{"compound": "LiAlO₂", "space_group": "P6₃mc, No. 186", "system": "wavelength: 1064", "method": "at 1064 nm, r2SCAN carried to HSE06's gap by Miller's rule", "largest effective nonlinear optical coefficient d_eff under phase matching at 1064 nm [pm/V]": 0.02, "phase-matched figure of merit d_eff²/n³ at 1064 nm [pm²/V²]": 0.00, "orientationally averaged second-order non-linear coefficient d for a 1064 nm pump [pm/V]": 0.11, "max. d_SHG (all polarizations parallel, λ = 1064 nm) [pm/V]": 0.27}